1. Ni2InAlO5 (Cm): r2SCAN+U calculated density 5.99 g/cm³, energy relative to the most stable decomposition products 49 meV atom⁻¹
2. NbC6 (R-3m), double counting: fixed, bands: pbesol, kelvin: 300: PBEsol+DMFT at 300 K with a fixed double counting, paramagnetic DMFT spectral gap in the paramagnetic state 0.0 eV, DMFT quasiparticle mass enhancement m*/mb 2.90, DMFT Sommerfeld coefficient per mole of formula units 23.6 mJ/(mol K²), max. long-lived local moment mz (DMFT, PM phase) 0.60 μB, largest equal-time local moment along one axis in DMFT 1.76 μB
3. Ta2CoB2 (Immm), (103)-oriented surface: DFT (r2SCAN) work function Φ 4.1 eV
4. Mg2Fe2Se5 (Pmmn): r2SCAN+rVV10 maximum local moment m_max 3.26 μB, saturation magnetic polarisation Js 0.00 T, FM stabilisation energy against the most favourable competing order -430 meV per magnetic atom
5. Bi2Ga4O8(O2) (P21/c): r2SCAN+rVV10 theoretical Eg (direct) 3.06 eV
6. CoSnF4 (P-1): r2SCAN+U+rVV10 calculated density 4.96 g/cm³
7. aluminium triazide (Pm-3m): hybrid DFT (HSE06) theoretical Eg (direct) 5.19 eV
8. Ba3Ni2O5 (Cmcm): r2SCAN+U formation energy per atom -2.1 eV per atom
9. CaV2P2 (I4/mmm): DFT (r2SCAN) (remark: the magnetic order is undecided) magnetic moment 0.0 Bohr magnetons per atom
10. MnZrF8 (Cmmm): DFT (r2SCAN) magnetic moment 0.0 Bohr magnetons per atom
11. Ba2LuO5 (P1): DFT (r2SCAN) volume 17 Å3/atom
12. Fe2Ni2Ir (P21/m): DFT (r2SCAN) volume 12 Å3/atom